{"formula": "A-type lanthana", "case": "Zr-for-La substitution, 1 in every 12 substituted", "xc": "DFT (r2SCAN)", "a [Å]": 3.903, "lattice parameter c [Å]": 6.049, "average of the 7 shortest interatomic distances from the doping site [Å]": 2.271, "volumetric strain based on volume per atom [%]": -2.554}
{"formula": "ScNbSe2Te2", "sg": "Pmn2_1, no. 31", "case": "atomically thin sheet, 1-layer slab", "xc": "optB88-vdW", "cleavage energy [J/m^2]": 0.35}
{"formula": "Mo3ReS8", "sg": "Imm2, no. 44", "case": "Sb-for-S substitution (site 2 of 4), x_Sb = 6.25%", "xc": "GFN1-xTB (tight binding)", "remark": "doubtful: it relaxed to a cell whose proportions differ from the given one's by over 8%", "near-Fermi-level density of states (DOS, window half-width ≈ 0.4 eV) [states/eV per atom]": 0.179}
{"formula": "4H-silver(0001) slab", "sg": "P6_3/mmc, no. 194", "case": "7.3 Å thin film", "xc": "SCC-DFTB (tight binding)", "near-Fermi-level density of states (DOS, window half-width ≈ 0.2 eV) [states/eV per atom]": 0.370}